Within r2SCAN+U, monoclinic Cd2NiMnO4 (space group P2/c, no. 13) is found to have a bulk modulus of 164 GPa. Within DFT (r2SCAN), tetragonal ordered Sn0.125Ge0.75Si0.125 (space group I-42m, no. 121) is found to have a bulk modulus of 69 GPa. orthorhombic TaVO5 (space group Pnma, no. 62) was studied in r2SCAN+U+rVV10, where its bulk modulus equals 118 GPa. tetragonal ZnPbP8 (space group P4/nmm, no. 129) was studied in DFT (r2SCAN), where its bulk modulus equals 31 GPa. Within r2SCAN+rVV10, orthorhombic CuSn2Bi3 (space group Imm2, no. 44) is found to have a bulk modulus of 45 GPa. Within r2SCAN+rVV10, monoclinic Ga19P7Se13 (space group Cm, no. 8) is found to have a bulk modulus of 42 GPa. Within DFT (r2SCAN), NbMo2C2 (space group R-3m) is found to have a bulk modulus of 290 GPa. Within DFT (r2SCAN), monoclinic ordered MgHf0.5Zr1.5N3 (space group C2, no. 5) is found to have a bulk modulus of 222 GPa. Within r2SCAN+rVV10, monoclinic TlCa2SbO6 (space group P2_1/c, no. 14) is found to have a bulk modulus of 145 GPa. rhombohedral PbCd2TiO6 (space group R3, no. 146) was studied in DFT (r2SCAN), where its bulk modulus equals 145 GPa. Within DFT (r2SCAN), cubic Sc3CdO (space group Pm-3m, no. 221) is found to have a bulk modulus of 105 GPa. Within r2SCAN+rVV10, hexagonal Al2WSiON4 (space group P6_3mc, no. 186) is found to have a bulk modulus of 160 GPa. monoclinic Be2Ge3O8 (space group C2/m, no. 12) was studied in DFT (r2SCAN), where its bulk modulus equals 222 GPa. Within DFT (r2SCAN), MnOs3Al2 (space group P-3m1) is found to have a bulk modulus of 263 GPa. triclinic GaAl(H2S)BrCl5·H2O (space group P-1, no. 2) was studied in r2SCAN+rVV10, where its bulk modulus equals 10 GPa. hexagonal Ir2B (space group P6_3/mmc, no. 194) was studied in DFT-PBEsol, where its bulk modulus equals 337 GPa. Within DFT (r2SCAN), Pt5SeS4 (space group P42/m) is found to have a bulk modulus of 138 GPa. Within DFT (r2SCAN), orthorhombic CsBa5Ta4Nb2O18 (space group Pmmm, no. 47) is found to have a bulk modulus of 190 GPa. Within r2SCAN+rVV10, monoclinic LiAg3Si2O6 (space group C2/m, no. 12) is found to have a bulk modulus of 176 GPa. Within DFT-PBEsol, hexagonal Mo2SiAs (space group P-6m2, no. 187) is found to have a bulk modulus of 208 GPa. Within DFT (r2SCAN), tetragonal Nd7Cu8O16 (space group I4/mmm, no. 139) is found to have a bulk modulus of 143 GPa. cubic ScMnCo2 (space group Fm-3m, no. 225) was studied in DFT (r2SCAN), where its bulk modulus equals 143 GPa. Within r2SCAN+U, monoclinic WBO3 (space group C2/c, no. 15) is found to have a bulk modulus of 245 GPa. trigonal TmHF2 (space group P-3m1, no. 164) was studied in DFT (r2SCAN), where its bulk modulus equals 72 GPa. trigonal ZnPdO3 (space group P-31c, no. 163) was studied in r2SCAN+rVV10, where its bulk modulus equals 176 GPa. Within r2SCAN+U, orthorhombic vanadium(III) oxyfluoride (VOF) (space group Pnma, no. 62) is found to have a bulk modulus of 122 GPa. Within r2SCAN+rVV10, trigonal K2TlBi3 (space group P-3m1, no. 164) is found to have a bulk modulus of 20 GPa. In the lab, Al2O3 (R-3c) shows a bulk modulus of 250 GPa (corundum). Within DFT (r2SCAN), corundum (alumina) is found to have a bulk modulus of 256 GPa. In the lab, AlB2 (P6/mmm) shows a bulk modulus of 170 GPa. AlB2 (space group I41/amd) was studied in DFT (r2SCAN), where its bulk modulus equals 207 GPa. Within r2SCAN+rVV10, triclinic NF3·3HF (space group P1, no. 1) is found to have a bulk modulus of 11 GPa. tetragonal Rh4Pd4Ge (space group I4/mmm, no. 139) was studied in DFT (r2SCAN), where its bulk modulus equals 219 GPa. Within r2SCAN+rVV10, rhombohedral Rb4ZnP2 (space group R-3m, no. 166) is found to have a bulk modulus of 17 GPa.